DFT results

Within DFT-PBE, O$_3$ScTi in #167 is found to have a heat of formation of -3.03 eV per atom. GeO$_8$Si$_2$Sn in #10 was studied in DFT-r2SCAN (remark: doubtful: it includes the strain energy of another functional's geometry), where its heat of formation equals -2.30 eV per atom.